DFT-LDA gives VBC (space group P-6m2) (+1.2% (11-20) biaxial strain) a density of states within about 0.2 eV of the Fermi level of 0.627 states/eV per atom, a mean Fermi velocity of 4.207 10⁵ m/s, an energy relative to the unstrained cell of 2.147 meV/atom and a mean in-plane stress, positive in tension of 5.081 GPa.
DFT (PBEsol) gives a 2D form of Nb2Se2STe (in-plane uniaxial ε = -1%, ⊥ shortest lattice translation) a density of states within about 0.2 eV of the Fermi level of 0.873 states/eV per atom, an energy relative to the unstrained cell of 1.175 meV/atom and a uniaxial stress, positive in tension of -0.834 N/m.
r2SCAN meta-GGA predicts that HfTaNb2C4 (space group Cmmm) (at 3 GPa) has a density of states within about 0.2 eV of the Fermi level of 0.308 states/eV per atom.
DFT (PBEsol) gives Li3Pb (space group Fm-3m) (on the lattice of Li3Ge) a density of states within about 0.2 eV of the Fermi level of 0.259 states/eV per atom, a mean Fermi velocity of 9.559 10⁵ m/s, a shear modulus (Hill average) of 29.18 GPa, a Young's modulus (Hill average) of 75.34 GPa, an elastic constant C11 of 77.83 GPa and an elastic constant C12 of 51.20 GPa.